- SnTi$_2$Ba$_3$O$_9$ (P-3m1): r2SCAN+rVV10 E$_b$ (hydrogenic acceptor) 2.41 meV, orbit radius of an acceptor-bound hole in the hydrogenic model 21.9 Å, static permittivity ε$_s$ in the screened Coulomb potential of a point charge 147.5
- CuNaH$_2$ (I-42d): r2SCAN meta-GGA E$_b$ (hydrogenic acceptor) 169.26 meV, orbit radius of an acceptor-bound hole in the hydrogenic model 4.6 Å, ionisation energy of a hydrogen-like donor 78.86 meV, effective donor Bohr radius a$_D$ 9.7 Å, static permittivity ε$_s$ in the screened Coulomb potential of a point charge 9.5
- ordered Cs$_{0.75}$Rb$_{0.25}$H (Im-3m): r2SCAN+rVV10 E$_b$ (hydrogenic acceptor) 60.38 meV, orbit radius of an acceptor-bound hole in the hydrogenic model 9.1 Å, ionisation energy of a hydrogen-like donor 45.60 meV, effective donor Bohr radius a$_D$ 12.0 Å, static permittivity ε$_s$ in the screened Coulomb potential of a point charge 13.3
- Mg$_2$SrH$_6$ (P4/mmm): r2SCAN meta-GGA E$_b$ (hydrogenic acceptor) 165.01 meV, orbit radius of an acceptor-bound hole in the hydrogenic model 5.0 Å, static permittivity ε$_s$ in the screened Coulomb potential of a point charge 8.8
- Hf$_2$InSbO$_8$ (C2/m): r2SCAN meta-GGA E$_b$ (hydrogenic acceptor) 172.66 meV, orbit radius of an acceptor-bound hole in the hydrogenic model 2.7 Å, ionisation energy of a hydrogen-like donor 23.38 meV, effective donor Bohr radius a$_D$ 18.0 Å, static permittivity ε$_s$ in the screened Coulomb potential of a point charge 16.9
- SnHfO$_4$ (Cmmm): r2SCAN meta-GGA E$_b$ (hydrogenic acceptor) 167.02 meV, orbit radius of an acceptor-bound hole in the hydrogenic model 2.9 Å, ionisation energy of a hydrogen-like donor 23.61 meV, effective donor Bohr radius a$_D$ 18.5 Å, static permittivity ε$_s$ in the screened Coulomb potential of a point charge 16.4
- BaRaLi$_2$H$_6$ (Fm-3m): r2SCAN meta-GGA E$_b$ (hydrogenic acceptor) 41.24 meV, orbit radius of an acceptor-bound hole in the hydrogenic model 12.4 Å, ionisation energy of a hydrogen-like donor 31.50 meV, effective donor Bohr radius a$_D$ 16.3 Å, static permittivity ε$_s$ in the screened Coulomb potential of a point charge 13.9